Computed values

Y2ScHf3Ir6 in Immm
functional: HSE12s
density of states within about 0.4 eV of the Fermi level: 0.372 states/eV per atom
energy of mixing from ScHfIr2 and YHfIr2 in the I4/mmm structure: 1.913 meV/atom

Ti2Al2Hf2C5 in No. 166, O_C (5-fold site), sublattice concentration 1/15
functional: DFT-LDA
density of states within about 0.4 eV of the Fermi level: 0.345 states/eV per atom

Sc4SnSe2S in No. 74
functional: r2SCAN meta-GGA
density of states within about 0.4 eV of the Fermi level: 0.444 states/eV per atom
energy of mixing from Sc4SnSe3 and Sc4SnS3 in the Cmmm structure: 18.71 meV/atom

Sr2ZrAlO6 in No. 225, Sn_Zr, sublattice concentration 1/4
functional: HSE12s
density of states within about 0.4 eV of the Fermi level: 0.389 states/eV per atom

Co3Si in P63/mmc, Sn substituting for Si, 1 in 6
functional: HISS
remark: doubtful: the cell isn't fully relaxed
density of states within about 0.4 eV of the Fermi level: 0.229 states/eV per atom
spin polarisation near the Fermi level: 1.35 %
net spin moment of the cell: 34.14 μB
largest spin moment on one atom: 1.974 μB

IrNiSe4 in No. 12
functional: r2SCAN+D3(BJ)
density of states within about 0.4 eV of the Fermi level: 0.410 states/eV per atom

La3CSb in No. 221
functional: HSE06 hybrid DFT
density of states within about 0.4 eV of the Fermi level: 0.575 states/eV per atom

Pd4Ag3Cu in No. 12, Hg_Ag (next to 4 Ag and 8 Pd), sublattice concentration 1/12
functional: TM
density of states within about 0.4 eV of the Fermi level: 0.610 states/eV per atom

Nb6SnS8 in P-3
functional: r2SCAN meta-GGA
density of states within about 0.4 eV of the Fermi level: 0.243 states/eV per atom

Zr4InN3 in No. 194, neutral In_i, supercell of 48 atoms
functional: HSE06 hybrid DFT
density of states within about 0.4 eV of the Fermi level: 0.263 states/eV per atom

V3Cr in No. 123
functional: HISS
density of states within about 0.4 eV of the Fermi level: 0.850 states/eV per atom

Pd3AuP8 in No. 148, S_P (next to 1 P and 3 Pd), S doping level: 12.5%
functional: rev-vdW-DF2
density of states within about 0.4 eV of the Fermi level: 0.408 states/eV per atom

TiCuAl in I4mm
functional: AM05
density of states within about 0.4 eV of the Fermi level: 0.719 states/eV per atom

Zr5TaIr2 in P-4m2
functional: BEEF-vdW
density of states within about 0.4 eV of the Fermi level: 1.134 states/eV per atom
energy of mixing from Zr3Ir and Ta3Ir in the Pm-3n structure: 27.21 meV/atom

TaAl2 in No. 62, Zr_Ta, sublattice concentration 1/8
functional: r2SCAN+rVV10
density of states within about 0.4 eV of the Fermi level: 0.355 states/eV per atom

CaCu4Si3 in P4/mmm
functional: DFT (PBEsol)
density of states within about 0.4 eV of the Fermi level: 0.367 states/eV per atom

Lu5Sn3 in No. 193
functional: HSE06 hybrid DFT
density of states within about 0.4 eV of the Fermi level: 0.397 states/eV per atom

FeBi2O6 in No. 136, Sb_Bi, sublattice concentration 1/8
functional: r2SCAN meta-GGA
density of states within about 0.4 eV of the Fermi level: 0.292 states/eV per atom
spin polarisation near the Fermi level: 23.26 %
net spin moment of the cell: 12.52 μB
largest spin moment on one atom: 3.269 μB

La2RhPdGe4 in No. 6, neutral V_La (next to 10 Ge, 4 Pd and 1 Rh), supercell of 32 atoms
functional: r2SCAN meta-GGA
density of states within about 0.4 eV of the Fermi level: 0.482 states/eV per atom

TiAl2 in I41/amd, Ta substituting for Ti, 1 in 8
functional: r2SCAN+SOC
density of states within about 0.4 eV of the Fermi level: 0.428 states/eV per atom

HfRuGe in No. 9
functional: DFT (PBEsol)
density of states within about 0.4 eV of the Fermi level: 0.378 states/eV per atom

NbWTe4 in P-3m1, neutral Nb vacancy, 48-atom cell
functional: DFT-LDA
remark: doubtful: the cells may differ in a second way, such as a distortion that only some of them made, so their differences needn't come from the stated change
density of states within about 0.4 eV of the Fermi level: 0.432 states/eV per atom

Zn5IrPd10 in Immm
functional: r2SCAN meta-GGA
density of states within about 0.4 eV of the Fermi level: 0.725 states/eV per atom

Sr2Pt3Sn in No. 166, Na_Sr, sublattice concentration 1/8
functional: DFT (PBEsol)
density of states within about 0.4 eV of the Fermi level: 0.432 states/eV per atom